Computed values

When CH3O-covered Mo(110) (surface cell area 1.12 nm²) is calculated with RPBE//rev-vdW-DF2, the integral formation energy per adsorbate at 0.9 nm⁻² coverage, vs. CH4(g), H2O(g) and H2(g) is 0.30 eV, the integral formation energy per adsorbate at 3.6 nm⁻² coverage, vs. CH4(g), H2O(g) and H2(g) is 0.32 eV, the integral formation energy per adsorbate at 5.3 nm⁻² coverage, vs. CH4(g), H2O(g) and H2(g) is 0.43 eV, the integral formation energy per adsorbate at 7.1 nm⁻² coverage, vs. CH4(g), H2O(g) and H2(g) is 0.66 eV, the integral formation energy per adsorbate at 8.9 nm⁻² coverage, vs. CH4(g), H2O(g) and H2(g) is 0.88 eV and the integral formation energy per adsorbate at 10.7 nm⁻² coverage, vs. CH4(g), H2O(g) and H2(g) is 1.19 eV.

When atomic nitrogen overlayer on the ruthenium (10-11) surface (surface cell area 0.93 nm²) is calculated with rev-vdW-DF2, the ΔE_f per adsorbate at 1.1 nm^-2 vs. N2(g), mean is -1.18 eV, the ΔE_f per adsorbate at 4.3 nm^-2 vs. N2(g), mean is -1.04 eV, the ΔE_f per adsorbate at 7.6 nm^-2 vs. N2(g), mean is -0.82 eV, the ΔE_f per adsorbate at 8.6 nm^-2 vs. N2(g), mean is -0.76 eV, the ΔE_f per adsorbate at 9.7 nm^-2 vs. N2(g), mean is -0.61 eV and the ΔE_f per adsorbate at 11.9 nm^-2 vs. N2(g), mean is -0.30 eV.

We ran RPBE//rev-vdW-DF2 on titanium adatom layer on the silicon-terminated (111) surface of TiSi2 in the C54 structure (surface cell area 1.36 nm²) (remark: not checked against measurements; the surface itself rearranges; at best metastable in rev-vdW-DF2; lies above a mixture of thinner and denser layers in rev-vdW-DF2; may be far too high, as forms that rebuild the surface were set aside) and found that its average formation energy per adsorbate at a coverage of 8.8 nm⁻², relative to bulk Ti is 0.00 eV.